First-principles data

OsSi2 (osmium disilicide) in Fm-3m
functional: SCAN
density of states within about 0.2 eV of the Fermi energy: 0.637 states/eV per atom
average Fermi velocity: 6.594 10⁵ m/s

Ge3 Ni1 Pd2 Ti3 in Amm2, ε_[100] = +4.5%, uniaxial
functional: DFT-LDA
density of states within about 0.2 eV of the Fermi energy: 0.663 states/eV per atom
E(ε) − E(0): 13.44 meV per atom
longitudinal stress in uniaxial tension (+) or compression (−): 6.849 GPa

2H-niobium disulfide, (0001) biaxial strain, ε = +2.4%
functional: HSE06+D3(BJ)
density of states within about 0.2 eV of the Fermi energy: 0.792 states/eV per atom
E(ε) − E(0): 17.20 meV per atom
half-trace of the in-plane stress tensor (compression negative): 5.962 GPa

La2ScCu in P4mm, on the lattice of La2ScAg
functional: vdW-DF
density of states within about 0.2 eV of the Fermi energy: 1.548 states/eV per atom
average Fermi velocity: 2.412 10⁵ m/s